Formula; Symmetry; System; Theory; Remark; Result
a single Pt adatom on Rh(100); -; -; transition-state theory on r2SCAN+rVV10; "this method missed its lab check on barriers; the program warned about an electronic state"; "hopping rate per path in the easiest direction at 25 °C 1.2e-05 s⁻¹; hopping rate per path in the easiest direction at 100 °C 0.036 s⁻¹; hopping rate per path in the easiest direction at 250 °C 320 s⁻¹; hopping rate per path in the easiest direction at 400 °C 49000 s⁻¹"
the reaction BHF* → BF* + H* on W(110); -; -; r2SCAN+rVV10//rev-vdW-DF2; the same calculation in rev-vdW-DF2 missed its lab check; forward barrier Ea,fwd, referenced to the adsorbed reactant 0.09 eV
Ge (germanium); Fd-3m; ordered alloy formed by replacing 1 out of every 8 Ge atoms with Si, charge-neutral Ge7Si cell with P-43m symmetry, sheared on the (111) plane in the [11-2] direction, remaining stresses relaxed to zero; r²SCAN; "not checked against measurements; earlier instabilities weren't tested"; "τ_ideal (true shear stress, first peak) 6.62 GPa; γ_eng at τ_peak 29.8 %; relative change in ideal shear strength τ_max vs. the pure host 6.6 %"
H interstitial near the amorphous HfO2/amorphous In3GaZn2O8 interface; -; 0.6 Å deep in the amorphous HfO2 measured from interface #1, number of bonds: 1 to O for charge +1 e, 2 to Hf and 1 to Zn for charge -1 e; HSE06; "one site in one model; one charge is only metastable; this method missed its lab check; includes rebonding"; ΔQ = (Σ mi ΔR_i²)^½ between charge states +1 and -1 10.3 amu^½ Å
reaction SiI3(a) → SiI2(a) + I(a) on RhSi(011) in the MnP structure with Si termination (axes b < a < c); -; -; harmonic transition-state theory on rev-vdW-DF2; "this method missed its lab check on barriers; no saddle, as the path falls straight to the products; a reactant or product has no intact minimum"; log10 of the reverse rate coefficient in s⁻¹ per surface site at 300 °C, for unit coverages of the reacting species 7.4
diamond cubic Si; Fd-3m; C on Si's site next to S on Si's site, charge 0; r²SCAN; "such values missed their lab check; one k-point can split like atoms by about 0.3 eV; the frozen core may make Si's shifts 10 to 20% too large"; "ΔEB(Si 2p) relative to the perfect crystal (initial state, mean of 3 atoms 2.6 Å from the defect centre) 0.13 eV; ΔEB(Si 2p) relative to the perfect crystal (initial state, mean of 3 atoms 3.2 Å from the defect centre) 0.88 eV; ΔEB(Si 2p) relative to the perfect crystal (initial state, mean of 2 atoms 3.8 Å from the defect centre) 0.00 eV; ΔEB(Si 2p) relative to the perfect crystal (initial state, mean of 3 atoms 4.7 Å from the defect centre) -0.28 eV; ΔEB(Si 2p) relative to the perfect crystal (initial state, mean of 3 atoms 5.1 Å from the defect centre) 0.07 eV; ΔEB(Si 2p) relative to the perfect crystal (initial state, mean of 2 atoms 5.4 Å from the defect centre) -0.17 eV"
Mo; Im-3m; He migration by the interstitial mechanism, under 1 bar of He, as if the solution stayed dilute and no compound formed; RPBE + harmonic transition-state theory on rescaled r2SCAN geometries and vibrations; "not checked against measurements; rough, as the barrier is comparable to kT"; "base-10 logarithm of the permeability in atoms per meter per second at 100 °C -59.2; base-10 logarithm of the permeability in atoms per meter per second at 400 °C -25.6; base-10 logarithm of the permeability in atoms per meter per second at 800 °C -10.0"
amorphous Ga2O3 (a-Ga2O3); -; "O atom (neighbours Ga at 1.80 Å (which has 4 O), Ga at 1.87 Å (4 O), Ga at 1.93 Å (4 O); 2.11 Å from the defect) at an O vacancy holding one H (charge -1; as H on metal; the missing O was bonded to 3 Ga; nearest metals Ga at 1.6 Å, Ga at 1.9 Å, Ga at 2.4 Å, Ga at 3.2 Å and Ga at 3.5 Å)"; LAK on r2SCAN geometries; "such values missed their lab check; a learned potential made the glass; metals trap two of the electrons, and in HSE06 such forms are almost never as stable as charge +1"; "¹⁷O QCC (C_Q) 4.03 MHz; electric field gradient asymmetry parameter 0.29"
relaxed-Si0.75Ge0.25(001)/SiO2 heterostructure; -; "Ge atom (bonded to 3 Si at 2.39 to 2.40 Å and 1 Ge at 2.45 Å; 7.9 Å into the Si0.75Ge0.25 from the interface) in a stack"; r2SCAN ΔSCF on HSE06 geometries; "atoms' shifts narrowly missed their lab check; one small model of the interface; the alloy is an ordered stand-in"; ΔEB(Ge 2p) referenced to the average line position inside the Si0.75Ge0.25 0.00 eV
gaseous AlCl(NH2)⁻; -; singlet, anion of: amidochloroaluminium; ωB97X-D3(BJ); -; "zero-point energy correction 0.699 eV; minimum harmonic frequency ω_min 196 cm^-1; highest ν_harm 3665 cm^-1"
clean In2O3(111) (bixbyite, space group Ia-3); -; "surface In atom (bonded to 4 O, and to Cl of the adsorbate; 1.0 Å below the adsorbate-free surface's top heavy atom) beside reacted MoO2Cl2 (split into ClMoO2 (on In and O) and Cl (on In)), adsorption density 0.56 nm⁻²"; PBEsol ΔSCF on r2SCAN+rVV10 geometries; "its lab check passed, but had no case like this; its calibration, in a metal, may not carry over; other products may be lower"; In 3d5/2 binding energy (referenced to the vacuum level of the adsorbate-free surface, calibrated to one measured line) 449.84 eV
face-centered cubic barium; -; r2SCAN-relaxed structure; r²SCAN; the lattice has imaginary phonons at 295 K in one or more functionals; product of bulk resistivity and electron mean free path, ρ₀λ, for constant mean free path 38.0 ×10⁻¹⁶ Ω m²
[CeF(H2O)7]³⁺(aq) ⇌ [CeF(OH)(H2O)6]²⁺(aq) + H⁺(aq); -; -; r2SCAN-D4/SMD//B3LYP-D4 with no outer waters and a literature proton hydration energy; "the same calculation in ωB97M-V/SMD missed its lab check; the method's mean absolute error on like measurements is 4.0 log units"; pKa value at 25 °C -6.0
initial complex formed between AlCl3 and SiCl2 in the gas phase en route to the insertion product Al(SiCl3)Cl2; -; spin-zero state; r2SCAN-D4//ωB97X-D3(BJ); not checked against measurements; H_rel (298 K, separated reactants as zero) -89.7 kJ/mol
baddeleyite-type hafnium oxide; -; defect pair of a C-on-O substitution and a C-on-O substitution, ground-state structure at each charge state q; r²SCAN; "its two charges lie on unlike sites or axes; not checked against measurements"; "charge-state transition level (0/+) referenced to the VBM 3.00 eV; linear pressure coefficient of ε(+1/0) − E_VBM 39 meV/GPa; pressure dependence of the (+1/0) level depth below EC, d(EC − ET)/dP -33 meV/GPa"
second transition state in the aqueous cleavage of the Si-H bond of Si(SiH3)(OH)2-H (a cluster model of silicon) by HF; -; "3 further explicit waters, etchant at 1 mol/L, associative path; at this point: Si-H breaks and H transfer"; B3LYP-D4/C-PCM; -; "length of the Si–H bond to the leaving group 1.727 Å; imaginary-mode frequency νi (magnitude) 740 cm^-1"
amorphous Si40O40N18C10H14 cell representing SiOCN with 11 at.% H; -; one H2 molecule, in the transition state at the diffusion bottleneck of one model cell, within a ring of 11 silicon, 5 nitrogen and 6 oxygen atoms, centred 1.84 Å from the nearest atom of the undistorted glass, with a closest contact of 1.86 Å between H and H; r2SCAN+rVV10; "the glass is a bond-switching model; one of the path's saddles is unconfirmed, so the barrier may be too low"; "net AIM charge on the molecule 0.01 e; bond length of the molecule 0.746 Å; maximum displacement d_max of any glass atom 0.12 Å; strain energy stored in the glass 0.01 eV"
amorphous oxide with a metal composition of In:Ga:Zn = 3:1:2; -; "In atom (bonded to 6 O; 3.86 Å from the defect) at an O vacancy holding one H (charge +1; as H on metal; the missing O was bonded to 3 In; nearest metals In at 2.0 Å, In at 2.0 Å, In at 2.2 Å, Ga at 3.5 Å and Zn at 3.7 Å)"; r²SCAN; "not checked against measurements; a learned potential made the glass; without the cell's charged background, about 0.2 eV higher per unit of positive charge; with the core hole its sign may differ"; "initial-state chemical shift of the In 1s binding energy from its mean in the defect-free film 0.18 eV; initial-state In 1s core-level binding energy shift relative to the same atom in the defect-free structure 0.15 eV"
amorphous gallium zinc oxide with an atomic Ga:Zn ratio of 2:1; -; "O atom (bonded to 3 Ga; 2.68 Å from the defect) at an O vacancy holding one H (charge +1; as H on metal; the missing O was bonded to 3 Ga; nearest metals Ga at 1.8 Å, Ga at 2.0 Å, Ga at 2.3 Å, Zn at 3.2 Å and Ga at 3.3 Å)"; r²SCAN; "not checked against measurements; a learned potential made the glass; without the cell's charged background, about 0.2 eV higher per unit of positive charge; with the core hole its sign may differ"; "initial-state chemical shift of the O 1s binding energy from its mean in the defect-free film 0.35 eV; initial-state O 1s core-level binding energy shift relative to the same atom in the defect-free structure 0.08 eV"
adsorbed CH4 on the Mo–Si-terminated t-MoSi2(110) surface (t = tetragonal); -; -; rev-vdW-DF2; this method missed its lab check on binding energies; "harmonic free energy of adsorption at 10 Pa and 200 °C 0.67 eV; harmonic free energy of adsorption at 10 Pa and 300 °C 0.85 eV; harmonic free energy of adsorption at 10 Pa and 400 °C 1.02 eV"
PH/PtSi(011), Si-terminated, axes b < a < c; -; -; rev-vdW-DF2; -; "smallest bond length between P of the adsorbate and Si of the surface 2.22 Å; smallest bond length between P of the adsorbate and Pt of the surface 2.59 Å; P–H bond length in the adsorbate 1.44 Å"
amorphous SiO2 with a surface Si-CH3 density of 4.1 nm⁻²; -; "C atom (in a molecule with no bond to the surface; bonded to H and 2 C; one of 5 alike) of intact adsorbed aniline, adsorption density 0.69 nm⁻²"; HSE06 ΔSCF on r2SCAN+rVV10 geometries; "its lab check passed, but had no case like this; one small patch, and a learned potential made the glass"; C 1s binding energy (referenced to the vacuum level of the adsorbate-free surface, calibrated to one measured line) 288.75 eV
tetragonal germanium dioxide; -; N-on-O substitution, charge +2, spin 1/2, about C1 symmetry, nucleus: O with 3 Ge at 1.86 to 1.90 Å, 2.49 Å from the atom with the most spin; r2SCAN on HSE06 geometries; this charge is never the stable one; "e²qQ/h for ¹⁷O 7.60 MHz; Voronoi spin population of the atom 0.013 electrons"
amorphous indium zinc oxide with an atomic In:Zn ratio of 5:1; -; "In atom (bonded to 7 O; to 6 O without the defect; 3.19 Å from the defect) at an O vacancy holding one H (charge -1; as H on metal; the missing O was bonded to 3 In; nearest metals In at 1.9 Å, In at 2.0 Å, In at 2.4 Å, In at 2.7 Å and Zn at 4.0 Å)"; r²SCAN; "such values missed their lab check, which had only other elements; a learned potential made the glass; the structure isn't a minimum in HSE06; it may ionize in a larger cell; metals trap two of the electrons, and in HSE06 such forms are almost never as stable as charge +1"; "QCC C_Q for In-115 214 MHz; electric field gradient asymmetry parameter 0.54"
NiP3 (nickel triphosphide); Im-3; r2SCAN-relaxed structure; LAK + Boltzmann transport with a constant mean free path; not checked against measurements; "Δρ⊥/ρ0 (orbital, averaged over three axes, Bλ = 100 T·nm) 3.3 %; Δρ⊥/ρ0 (orbital, averaged over three axes, Bλ = 1000 T·nm) 75 %; orbital contribution to the longitudinal magnetoresistance at Bλ = 100 T nm, averaged over x, y and z 1.4 %; orbital contribution to the longitudinal magnetoresistance at Bλ = 1000 T nm, averaged over x, y and z 25 %"
Al-terminated γ-TiAl(110) bearing an OH adlayer; -; simulation cell of 1.37 nm² in the surface plane; optB88-vdW//rev-vdW-DF2; "not checked against measurements; the surface itself rearranges; lies above a mixture of thinner and denser layers in rev-vdW-DF2"; "average formation energy per adsorbate with respect to H2O and H2 gases, 4.4 adsorbates/nm² -1.54 eV; average formation energy per adsorbate with respect to H2O and H2 gases, 6.6 adsorbates/nm² -1.55 eV"
4H-silicon carbide; P63mc; Ni-on-Si substitution, ground-state structure at each charge state q; HSE06; not checked against measurements; "change in defect formation energy at -1.5% volumetric strain under hydrostatic deformation, charge state -2, Fermi level at the VBM 107 meV; change in defect formation energy at +1.5% volumetric strain under hydrostatic deformation, charge state -2, Fermi level at the VBM -106 meV; formation energy at -2% (001) biaxial strain relative to the unstrained crystal, charge state -2, Fermi level at the valence band maximum 6 meV; formation energy at +2% (001) biaxial strain relative to the unstrained crystal, charge state -2, Fermi level at the valence band maximum -396 meV; formation enthalpy change of the defect in charge state -2 with uniaxial loading along [100] to -1% strain, preferred orientation, Fermi energy at the valence-band edge -101 meV; formation enthalpy change of the defect in charge state -2 with uniaxial loading along [100] to +1% strain, preferred orientation, Fermi energy at the valence-band edge -114 meV"
amorphous oxide with a metal composition of In:Ga:Zn = 2:2:1; -; "H atom (of a hydroxyl; nearest O at 0.980 and 1.79 Å; its O has In at 2.15 Å (which has 5 O), In at 2.22 Å (7 O)) at interstitial H (charge -1; as a hydroxyl; nearest metals Zn at 2.4 Å, In at 2.7 Å, In at 2.8 Å, Ga at 2.9 Å and In at 3.1 Å)"; r²SCAN; "such values missed their lab check, which had only other elements; a learned potential made the glass; metals trap two of the electrons, and in HSE06 such forms are almost never as stable as charge +1"; "²H NMR quadrupolar coupling parameter C_Q 0.242 MHz; electric field gradient asymmetry parameter 0.04"
gas-phase dissociation AuMe(C2H4)⁻ → AuMe⁻ + C2H4; -; -; ωB97M-V//ωB97X-D3(BJ); not checked against measurements; dissociation energy (T = 0 K) 0.75 eV
SiH2Cl* → SiHCl* + H* on the Si-terminated CoSi2(111) surface; -; -; rev-vdW-DF2; -; "breaking Si-H bond distance at the TS 2.10 Å; imaginary frequency of the transition state (magnitude, rigid slab) 161 cm^-1; q_ads(TS), net Bader charge -0.36 e; ZPE correction to the forward barrier -0.05 eV"
SiH3I* → SiH2I* + H* on the Si-terminated NbSi2(10-12) surface; -; -; harmonic transition-state theory on RPBE//rev-vdW-DF2; "it probably has a faster way to split; the saddle is mainly another motion than the bond's breaking"; log10 of the reaction probability per gas-surface collision at 300 °C -7.2
HF2⁻ attack on a ZrF3-OZr(OH)3 cluster representing ZrO2 with Zr–O bond rupture in aqueous medium; -; plus 3 explicit H2O, etchant conc. 1 M, route beginning with attachment of the incoming group to the metal; LC-ωPBE-D3(BJ)/SMD//B3LYP-D4; "this method missed its lab check; includes the metal's uptake of water; the metal may hold too few waters; forms with a further bridge, which can be much lower, were left out"; "Gibbs free energy of the reactant complex relative to the separated reactants at 25 °C -75.8 kJ/mol; Gibbs free energy difference ΔG at 25 °C of transition state 1 (Zr-F formation accompanied by H transfer) with respect to the sum of the isolated reactants -58.3 kJ/mol; Gibbs free energy of the first intermediate (bond intact, new non-water ligand on the metal) relative to the separated reactants at 25 °C -128.8 kJ/mol; ΔG_TS2 (Zr-F bond forming + H transfer, T = 25 °C, relative to the free reactants) -85.0 kJ/mol; G(INT2) − G(separated reactants) at 25 °C (bond intact, new non-aqua ligand on the metal) -155.5 kJ/mol; ΔG‡ of TS3 (step with 2 H transfers) with respect to the separated reactants at 25 °C -123.7 kJ/mol"